Computed values

At the r2SCAN level, interstitial O at the coincidence interface of NiAl(110) with N-terminated wurtzite AlN(000-1) (most stable interstitial site that displaces no host atom, one solute atom per 0.93 nm², matched at 8:11 surface cells, rotated by 12.4°, AlN strained by 3.7% and -2.7%) (remark: not checked against measurements; an idealized interface, with no sites tried inside the AlN) shows a segregation energy from the NiAl lattice interior, interstitial reference site (negative = stable segregation) of -2.86 eV.